Calculated properties

An H atom (of a hydroxyl; nearest O at 0.983 and 1.79 Å; its O has Ga at 1.87 Å (which has 4 O), In at 2.26 Å (6 O)) at interstitial H (charge +1; as a hydroxyl; nearest metals Ga at 2.4 Å, Ga at 2.6 Å, In at 2.7 Å, In at 2.8 Å and Ga at 2.9 Å) in amorphous InGaZnO4 (cooled at 270 K/ps) was studied in LAK on r2SCAN geometries (remark: such values missed their lab check, which had only other elements; a learned potential made the glass), where its quadrupolar coupling C_Q(²H) equals 0.233 MHz and its electric-field-gradient (EFG) asymmetry η equals 0.07.